We ran derived from displacements and Berry phases for the dielectric response (r2SCAN) on hexagonal gadolinium indate and found that its mean frequency of the polar vibrations is 260 cm⁻¹.
We ran derived from displacements and Berry phases for the dielectric response (r2SCAN+U) on FeIn3Ti2O10 (P21) and found that its mean frequency of the polar vibrations is 193 cm⁻¹.
We ran derived from displacements and Berry phases for the dielectric response (r2SCAN+rVV10) on Mg4MnS5 (I-4) and found that its mean frequency of the polar vibrations is 330 cm⁻¹.
We ran derived from displacements and Berry phases for the dielectric response (r2SCAN) on Co2Mn3O8 (Pmn21) and found that its mean frequency of the polar vibrations is 387 cm⁻¹.
When Ni3Mo2O8(TeO3) (C2/m) is calculated with derived from displacements and Berry phases for the dielectric response (r2SCAN+U), the mean frequency of the polar vibrations is 247 cm⁻¹.
We ran derived from displacements and Berry phases for the dielectric response (r2SCAN) on BaCrF5 (P212121) and found that its mean frequency of the polar vibrations is 119 cm⁻¹.
We ran derived from displacements and Berry phases for the dielectric response (r2SCAN+U) on Li5Ni5Sn2O12 (C2) and found that its mean frequency of the polar vibrations is 297 cm⁻¹.
When Gd3GaO6 (Cmc21) is calculated with derived from displacements and Berry phases for the dielectric response (r2SCAN), the mean frequency of the polar vibrations is 228 cm⁻¹.
We ran derived from displacements and Berry phases for the dielectric response (r2SCAN) on Li2MnSnSe4 (I-4) and found that its mean frequency of the polar vibrations is 174 cm⁻¹.
We ran derived from displacements and Berry phases for the dielectric response (r2SCAN+U) on Li4Fe2Si3O10 (C2/c) and found that its mean frequency of the polar vibrations is 171 cm⁻¹.
When NaYMnWO6 (P21) is calculated with derived from displacements and Berry phases for the dielectric response (r2SCAN+U), the mean frequency of the polar vibrations is 221 cm⁻¹.
When Fe9O10 (P-1) is calculated with derived from displacements and Berry phases for the dielectric response (r2SCAN+U), the mean frequency of the polar vibrations is 295 cm⁻¹.